{"compound": "Zn₂Al₂Au₂Sc₃", "space_group": "Cm", "method": "MACE-MPA-0 (machine-learned potential)", "remark": "doubtful: the cell and its end members may not have kept one structure", "energy of mixing from Sc3Au2Zn4 and Sc3Au2Al4 in the C2/m structure [meV/atom]": -5.644}